Simulation summary

Compound & Space group & Method & Remark & Mixing enthalpy with respect to I4̄ Cd₄HgSeTe₄ and I4̄ Mg₄HgSeTe₄ [meV per atom] \\
\hline
HgCd₃MgSeTe₄ & P1 & r2SCANh & doubtful: it includes the strain energy of another functional's geometry & 0.496 \\